{"formula": "ScV4Al8", "sg": "I4/mmm", "case": "Si substituting for Al (10-fold site), 1 in 16", "xc": "DFT-LDA", "remark": "doubtful: it includes the strain energy of another functional's geometry", "substitution energy E_sub [eV]": -0.5}
{"formula": "tetragonal Co₄CaP₂", "sg": "P4₂/mnm", "case": "point defect Y_Ca, 1 in 4", "xc": "TM", "remark": "doubtful: it includes the strain energy of another functional's geometry", "substitution energy E_sub [eV]": -1.3}
{"formula": "Ti4InC2P", "sg": "P-6m2", "case": "Sc substituting for Ti (site 2 of 2), 1 in 16", "xc": "DFT-LDA", "remark": "doubtful: it includes the strain energy of another functional's geometry", "substitution energy E_sub [eV]": 0.4}
{"formula": "monoclinic Zn₄Pd₄La₃", "sg": "C2/m", "case": "point defect Li_Pd (next to 3 La and 6 Zn), 1 in 12", "xc": "r2SCAN+SOC", "remark": "doubtful: it includes the strain energy of another functional's geometry", "substitution energy E_sub [eV]": 1.5}
{"formula": "Au3SnP7", "sg": "P21/m", "case": "Sb substituting for Sn, 1 in 4", "xc": "GGA-PBEsol", "substitution energy E_sub [eV]": 0.9}
{"formula": "fcc iron", "case": "point defect Zn_Fe, 1 in 27", "xc": "r²SCAN", "substitution energy E_sub [eV]": -0.2}
{"formula": "rhombohedral TaLaBa₂O₆", "sg": "R3̄", "case": "point defect Sb_Ta, 1 in 4", "xc": "r²SCAN", "remark": "doubtful: two programs disagree under PBEsol", "substitution energy E_sub [eV]": 5.1}
{"formula": "monoclinic Mo₂Zn₃O₉", "sg": "P2₁/m", "case": "point defect Ge_Zn (site 2 of 3), 1 in 6", "xc": "HSE", "substitution energy E_sub [eV]": 2.0}
{"formula": "La3YO6", "sg": "R-3", "case": "N substituting for O (site 1 of 2), 1 in 24", "xc": "HSE", "substitution energy E_sub [eV]": 5.7}
{"formula": "cubic titanium trialuminide", "case": "point defect Au_Al, 1 in 24", "xc": "PET-OMat-S (machine-learned potential)", "substitution energy E_sub [eV]": -0.9}
{"formula": "tetragonal Ni₄TiZr₂Sb₄", "sg": "I4̄2m", "case": "point defect Bi_Sb (site 1 of 2), 1 in 12", "xc": "r²SCAN", "substitution energy E_sub [eV]": 0.8}
{"formula": "nickel", "case": "point defect Ta_Ni, 1 in 27", "xc": "r²SCAN", "remark": "doubtful", "substitution energy E_sub [eV]": -0.7}
{"formula": "tetragonal InCu₄Ti₃", "sg": "P4/mmm", "case": "point defect Zn_In, 1 in 4", "xc": "r²SCAN", "substitution energy E_sub [eV]": 0.0}
{"formula": "tetragonal Pt₂WMg", "sg": "P4/mmm", "case": "point defect Cd_Mg, 1 in 8", "xc": "GGA-PBEsol", "substitution energy E_sub [eV]": 0.7}
{"formula": "orthorhombic V₄C₂Si", "sg": "Cmcm", "case": "point defect Sb_Si, 1 in 6", "xc": "r²SCAN", "substitution energy E_sub [eV]": 2.1}
{"formula": "PtS", "sg": "P42/m", "case": "Ca substituting for Pt (site 1 of 3), 1 in 16", "xc": "DFT-LDA", "remark": "doubtful: it includes the strain energy of another functional's geometry", "substitution energy E_sub [eV]": -1.9}
{"formula": "CsYZnTe3", "sg": "Cmcm", "case": "Ca substituting for Y, 1 in 6", "xc": "r²SCAN", "substitution energy E_sub [eV]": 1.2}
{"formula": "trigonal Zn₅MgSe₄Te₂", "sg": "P31m", "case": "point defect As_Se (site 1 of 2), 1 in 12", "xc": "GGA-PBEsol", "substitution energy E_sub [eV]": 2.1}
{"formula": "orthorhombic Si₂CGe", "sg": "Pmm2", "case": "point defect Sn_Si (site 6 of 6), 1 in 24", "xc": "HSE", "remark": "doubtful: it includes the strain energy of another functional's geometry", "substitution energy E_sub [eV]": 1.4}
{"formula": "trigonal Fr₃TeSe", "sg": "P3", "case": "point defect I_Se, 1 in 6", "xc": "GGA-PBEsol", "remark": "doubtful", "substitution energy E_sub [eV]": -0.6}
{"formula": "monoclinic Al₆Cu₃NiCo₂", "sg": "Cm", "case": "point defect Pd_Cu (site 2 of 3), 1 in 9", "xc": "GGA-PBEsol", "substitution energy E_sub [eV]": -1.1}
{"formula": "tetragonal AlCuMg₂", "sg": "P4mm", "case": "point defect Ca_Mg (next to 1 Al, 4 Cu and 8 Mg), 1 in 16", "xc": "rMS-RPBEl", "remark": "doubtful: it includes the strain energy of another functional's geometry", "substitution energy E_sub [eV]": 0.3}
{"formula": "trigonal Sn₃Ag₅Au₃Pd", "sg": "P3m1", "case": "point defect Cu_Pd, 1 in 4", "xc": "HSE", "substitution energy E_sub [eV]": 1.0}
{"formula": "stannite copper zinc germanium sulfide", "sg": "I4̄2m", "case": "point defect Ru_Cu, 1 in 8", "xc": "r2SCAN+D3(BJ)-ATM", "substitution energy E_sub [eV]": 2.0}